Simulation summary

[DFT-r2SCAN] Mg11Cd4SnTe16 [I-42m], (001) surface: surface energy = 0.56 J m⁻²
[DFT-r2SCAN] Lu₃Ga₅O₁₂ garnet(100) surface: surface energy = 1.73 J m⁻²